Computed values

compound & case & functional & remark & result \\
\hline
N_O point defect close to the interface of amorphous Al2O3 on amorphous InGaZnO4 & 1.8 Å into the amorphous InGaZnO4 from interface 2, at a site bonded to 2 In + 2 Zn & HSE & one site in one model; the glass itself may hold the carrier; includes a wider rearrangement of the stack; not converged with the cell's size; an unsure charge correction; this method missed its lab check & transition level above valence band of amorphous InGaZnO4 (+5/+4) 1.90 eV; transition level below conduction band of amorphous InGaZnO4 (+5/+4) 0.73 eV; transition level above valence band of amorphous Al2O3 (+5/+4) 1.79 eV; transition level below conduction band of amorphous Al2O3 (+5/+4) 3.65 eV; transition level above valence band of amorphous InGaZnO4 (+4/-1) 2.13 eV; transition level below conduction band of amorphous InGaZnO4 (+4/-1) 0.49 eV \\
In on Si's site near the interface of amorphous SiO2 on amorphous InGaZnO4 (model 2) & 3.0 Å into the amorphous SiO2 from interface 1, at a site bonded to 4 O & HSE & one site in one model; a metastable level; this method missed its lab check & transition level above valence band of amorphous InGaZnO4 (0/-1) 0.86 eV; transition level below conduction band of amorphous InGaZnO4 (0/-1) 1.76 eV; transition level above valence band of amorphous SiO2 (0/-1) 2.17 eV; transition level below conduction band of amorphous SiO2 (0/-1) 5.30 eV \\